| compound | space group | case | theory | remark | result |
|---|---|---|---|---|---|
| D03 Cu3Al | - | ε = +1.5% along [111], all other strain components zero | MS-PBEl | - | average DOS within approximately ±0.2 eV of the Fermi level 0.264 states/eV per atom; mean Fermi speed 11.88 10⁵ m/s; elastic strain energy 1.358 meV/atom; applied uniaxial stress (σ > 0 for tension) 4.556 GPa |
| Cu4SnSb | C2/m | on the lattice of Au4SnSb | DFT-PBEsol | doubtful: a control may not isolate what it is meant to, or may not be quite as described | average DOS within approximately ±0.2 eV of the Fermi level 0.436 states/eV per atom; isotropically averaged Drude plasma energy 5.677 eV; mean ρ_0 × λ over crystal directions 12.16 10⁻¹⁶ Ω m² |